DFT results

At the r²SCAN level, trigonal Cu₂YLaGeSi [P3m1] shows a per-atom electron population of the occupied La(5d) states of 2.1, a centre of gravity of the occupied La 5d states with respect to the Fermi energy of -2.47 eV, a per-atom electron population of the occupied La(4f) states of 0.2, a centre of gravity of the occupied La 4f states with respect to the Fermi energy of -1.75 eV, a per-atom electron population of the occupied Y(4d) states of 2.0 and a centre of gravity of the occupied Y 4d states with respect to the Fermi energy of -2.74 eV.
At the HSE06 level, monoclinic TiCu₂Te₃ [C2/m] shows a calculated minimum direct band gap of 0.55 eV, a calculated band gap in the presence of spin-orbit coupling of 0.32 eV and a calculated Eg^dir (with SOC) of 0.48 eV.
According to r²SCAN, tetragonal Al₃GaZn₄Ca₂ [P4̄m2] has a principal component of the electric field gradient at the calcium site of 1.23 ×10²¹ V/m², an asymmetry parameter of the electric field gradient at Ca of 0.28, a magnitude of the Ca quadrupole coupling constant of 1.21 MHz, a highest ν_NQR(Ca) of 0.258 MHz, a principal component of the electric field gradient at the gallium site of -2.62 ×10²¹ V/m² and an asymmetry parameter of the electric field gradient at Ga of 0.00.
At the r²SCAN+U level, tapiolite-(Mn) (manganese(II) tantalate) shows a calculated minimum direct band gap of 2.31 eV and a calculated band gap in the presence of spin-orbit coupling of 2.31 eV.
At the r²SCAN+U level, Rb2CrCl5·H2O [Pnma] shows a principal component of the electric field gradient at the hydrogen site of 3.63 ×10²¹ V/m², an asymmetry parameter of the electric field gradient at H of 0.13, a magnitude of the H quadrupole coupling constant of 0.251 MHz and a highest ν_NQR(H) of 0.197 MHz.
At the r²SCAN level, monoclinic Ga₂Ni₄La₂Sr [C2/m] shows a lightness (L*) of 78, a CIELAB a* (+ red, − green) of 0.00, a b* value of 2 and a C* value in CIELAB color space of 2.
According to r²SCAN with spin–orbit coupling, rhombohedral Ni₂Co₃ [R3̄m] has an orbital magnetic moment of nickel with spins along c of 0.043 μB and an orbital moment per Ni atom (M ∥ a) of 0.042 μB.
At the r²SCAN level, rhombohedral Mo₂NbTi₂ [R3̄m] shows a formation energy per atom of -0.11 eV/atom.